Computed values

| crystal | system | theory | remark | transition-state energy relative to the separated reactants [eV] | energy barrier with respect to the adsorbed state [eV] | ΔE_TS, inhibited minus uninhibited surface, each at its best site [eV] | reaction energy before product desorption, relative to the separated reactants [eV] |
|---|---|---|---|---|---|---|---|
| a-HfO2 (6.7 OH/nm²) | reaction HfCl4 → HfCl3* + Cl* at a full inhibitor layer of 2,2,6,6-tetramethyl-3,5-heptanedione (enol) (bound by Hthd + OH* → C11H19O2* + H2O; 1.7 per nm²), less one molecule per cell,, 1.19 nm² surface unit cell | r2SCAN+rVV10 | not checked against measurements; one patch of a glass that a learned potential made | -2.31 | 0.36 | -0.04 | -2.83 |